At the r²SCAN (on a learned potential's structures, which DFT didn't relax again where its forces were small, with any size correction from that potential's own relaxations) level, TlPrF4 (Pnma) (ion: F, by: vacancy, directions: 1) shows a diffusion barrier of fluorine vacancies along the easiest route of 0.33 eV.